Calculated properties

r2SCAN meta-GGA gives ZrW$_{2}$ (Fd$\bar{3}$m) a mean phonon frequency (Zr) of 175 cm-1 and a mean phonon frequency (W) of 152 cm-1.